With HSE06 ΔSCF, we obtain for an O atom (bonded to 3 Zr at 2.04 to 2.23 Å; 2.0 Å from the defect's centre; 1.0 Å into the amorphous ZrO2 from the interface) at an O vacancy (charge +2; 1.8 Å into the amorphous ZrO2 from the interface) in a stack of a-ZrO<sub>2</sub>/a-Al<sub>2</sub>O<sub>3</sub> stack (remark: atoms' shifts narrowly missed their lab check; one small model of the interface; includes a wider rearrangement of the stack) a ΔE<sub>B</sub>(O 1s) relative to the same atom in the defect-free system of 0.74 eV.
Calculations on the product complex of the gas-phase ligand exchange MoO2(C2H5)Br + Zn(C2H5)2 → MoO2(C2H5)2 + Zn(C2H5)Br (singlet) with ωB97X-V yield a r(Zn–Br) for the bond made in the reaction of 2.43 Å and a Mayer bond order (MBO) of the Zn–Br bond created during the reaction of 0.59.
Calculations on MoO<sub>2</sub>Cl<sub>2</sub>* dissociation to MoO<sub>2</sub>Cl* + Cl* on the (110) face of Si-terminated Mo<sub>3</sub>Si carrying 7.4 CH<sub>3</sub> per nm² (periodic surface cell of 1.35 square nanometres) with r2SCAN+rVV10//rev-vdW-DF2 (remark: the same calculation in rev-vdW-DF2 missed its lab check on clean surfaces' barriers; the layer has a lower arrangement that the search missed; the saddle has no imaginary mode on a rigid slab; the surface itself rearranges; the layer rearranges into a higher form than its reference, and a lower one may exist) yield a TS energy vs. gas-phase reactant of -0.80 eV and a ΔE<sub>TS</sub> relative to the clean surface (gas-phase reference for both) of 2.09 eV.
Calculations on Co diffusion along the Σ17 (410)[001] symmetric tilt grain boundary in fcc Cu with DFT (PBEsol) (remark: the same calculation in r2SCAN missed its lab check) yield an activation energy for migration of the Co–vacancy pair on Cu sites along [001] of 0.84 eV, an activation energy for migration of the Co–vacancy pair on Cu sites along [1-40] of 0.93 eV and an E<sub>m</sub>^[001] (Co interstitial/interstitialcy) of 0.31 eV.
With r2SCAN+rVV10, we obtain for a polar o-phase (Pca21) Hf<sub>0.5</sub>Zr<sub>0.5</sub>O<sub>2</sub> (100) film with 6 layers of metal ions and vacuum on both sides (polar axis c, alternating Hf and Zr cation planes, 1×2 surface supercell, unpassivated, 1 Ba_Hf + 1 V_O per 51 Å² cell, dopants in the middle layers) (remark: not checked against measurements; the k-mesh can miss a band edge) an IE on the side of the slab with the higher vacuum level before doping of 6.97 eV, an ionization potential, face with the lower vacuum level before doping of 7.64 eV, an EA of the face with the higher vacuum level before doping of 3.32 eV, an E<sub>A</sub> at the face with the lower vacuum level prior to doping of 3.99 eV and a calculated bandgap (counting any surface states) of 3.65 eV.
With optB88-vdW//rev-vdW-DF2, we obtain for the reaction Al(CH3)2(Cp)* → Al(CH3)(Cp)* + CH3* on Al-terminated NiAl(100) (remark: this method puts whole depositions too far uphill; an adsorbate's ring lies on the surface, and has nearly left its metal) a ΔE of reaction with adsorbates at infinite separation of -0.32 eV.
Calculations on randomly placed S atoms on Rh sites in cubic rhodium in Fm-3m (N<sub>defects</sub>/N<sub>sites</sub> = 12.0/100) with DFT (PBEsol) (remark: many defects may have changed form on relaxing; not fully relaxed) yield a N(E<sub>F</sub>) of 1.2 states/(eV atom).
Calculations on an O atom (bonded to 1 In, 1 Ga and 2 Zn; 3.21 Å from the defect) at an O vacancy holding one H (charge +1; as H on metal; the missing O was bonded to 1 In, 1 Ga and 1 Zn; nearest metals Ga at 1.9 Å, Zn at 1.9 Å, In at 2.2 Å, Ga at 3.5 Å and Ga at 3.5 Å) in a-InGaZnO<sub>4</sub> (cooling rate 3 K/ps) with DFT (r2SCAN) (remark: such values missed their lab check; a learned potential made the glass) yield a ¹⁷O quadrupole coupling constant (C_Q) of 2.66 MHz and an asymmetry parameter η of the electric field gradient tensor of 0.44.
Calculations on Ti on Hf's site next to a vacancy of O in HfO2 in Pca21 (charge -1, spin 1/2, on the O site with 4 Hf at a mean 2.18 Å, about C1 symmetry, nucleus: Hf with 7 O at 2.03 to 2.25 Å, 3.91 Å from the atom with the most spin) with hybrid DFT (HSE06) (remark: hardly checked against measurements for such a metal; the electron may be partly the host's own; the isotropic part lacks core polarization) yield an isotropic hyperfine coupling constant of ¹⁷⁷Hf of 5.18 MHz and an axial part (A∥ − A<sub>iso</sub>)/2 of the ¹⁷⁷Hf hyperfine tensor of 0.34 MHz.
Calculations on an F atom (in F5Mo; bonded to Mo; accepting an H bond from O; one of 4 alike) of reacted MoF6 (split into F5MoO (with O from the slab, on In) and F (on In)) on hydroxyl-terminated bixbyite In<sub>2</sub>O<sub>3</sub>(111) with 3.4 bridging OH groups per square nanometer (surface coverage 0.56 nm⁻²) with PBEsol ΔSCF on r2SCAN+rVV10 geometries (remark: not checked against measurements; other products may be lower; less sure, as electrons probably drifted into a level that the hole pulls down) yield a F 1s core-level shift (CLS) from the line of F bound to Mo in gas-phase MoF<sub>6</sub> of -3.19 eV.
Calculations on an O vacancy near the interface of HfO<sub>2</sub>/SiO<sub>2</sub> on the Si(001) substrate (4.6 Å into the amorphous HfO2 from interface 3, the second interface of SiO2 with HfO2, at a site bonded to 3 Hf, Fermi level at the VBM of Si, against O2 molecules) with HISS (remark: one site in one model; includes a wider rearrangement of the stack; not converged with the cell's size; a lower structure may be missing; not checked against measurements) yield a formation energy (q = +2) of 4.92 eV.
Calculations on cobalt replacing titanium in rutile (titanium dioxide) (net charge +2, electron spin 3/2, roughly Cs local symmetry) with DD-PBE0 on HSE06 geometries (remark: a lower, rearranged state exists) yield a combined contribution of all cobalt atoms to the net spin magnetisation of 0.62 electrons, a combined contribution of all oxygen atoms to the net spin magnetisation of 2.49 electrons and a combined contribution of all titanium atoms to the net spin magnetisation of -0.11 electrons.
With PBEsol on HSE06 geometries, we obtain for the sodium–silver complex (Na<sub>Zn</sub>–Ag<sub>Zn</sub>) in B4 zinc oxide (charge -1, spin 1/2, about Cs symmetry, nucleus: Zn with 4 O at 1.92 to 1.97 Å, 3.27 Å from the atom with the most spin, mean of 2 alike) (remark: sensitive to the k-mesh; the isotropic part lacks core polarization) an a<sub>iso</sub>(⁶⁷Zn) of -6.31 MHz and a Zn-67 anisotropic HFCC A<sub>dip</sub> (A∥ = A<sub>iso</sub> + 2A_dip) of -1.00 MHz.
Calculations on gaseous ZnMe(tBu) (name: (tert-butyl)(methyl)zinc) with binary-encounter-Bethe (BEB) theory on G0W0 levels//ωB97X-D3(BJ) (remark: not checked against measurements) yield a ⟨σ<sub>ion</sub> v⟩ for Maxwellian electrons at kT_e = 2 eV of 5.1e-16 m³/s, a ⟨σ<sub>ion</sub> v⟩ for Maxwellian electrons at kT_e = 3 eV of 3.9e-15 m³/s, a ⟨σ<sub>ion</sub> v⟩ for Maxwellian electrons at kT_e = 5 eV of 2.5e-14 m³/s and a ⟨σ<sub>ion</sub> v⟩ for Maxwellian electrons at kT_e = 10 eV of 1.3e-13 m³/s.
Calculations on an O atom (bonded to 2 In and 2 Zn; 3.76 Å from the defect) at interstitial H (charge -1; as a hydroxyl; nearest metals Zn at 2.6 Å, Zn at 2.7 Å, Ga at 2.7 Å, In at 2.8 Å and Ga at 2.9 Å) in amorphous In-Ga-Zn-O (In:Ga:Zn = 1:3:2) with HSE06 on r2SCAN geometries (remark: such values missed their lab check; a learned potential made the glass; metals trap two of the electrons, and in HSE06 such forms are almost never as stable as charge +1) yield a ¹⁷O quadrupole coupling constant (C_Q) of -1.68 MHz.
With transition-state theory with Eckart tunneling on r2SCAN-D4//ωB97X-D3(BJ), we obtain for the gas-phase protolysis MnCp2 + CH3SH → Mn(CH3S)Cp + CpH (remark: the same calculation in ωB97M-V missed its lab check on rates; a ground state's spin is unsure) a log₁₀[k<sub>∞</sub>(100 °C)/(cm³ molec⁻¹ s⁻¹)] of -13.8, a log₁₀[k<sub>∞</sub>(200 °C)/(cm³ molec⁻¹ s⁻¹)] of -13.9, a log₁₀[k<sub>∞</sub>(300 °C)/(cm³ molec⁻¹ s⁻¹)] of -13.9 and a log₁₀[k<sub>∞</sub>(400 °C)/(cm³ molec⁻¹ s⁻¹)] of -13.9.